Computed values

Q: What does r2SCAN+D3(BJ) give for Sb8S6Te5Se (Pm, monoclinic)?
A: The average Se nearest-neighbor distance is 2.593 Å and the average Te nearest-neighbor distance is 2.866 Å.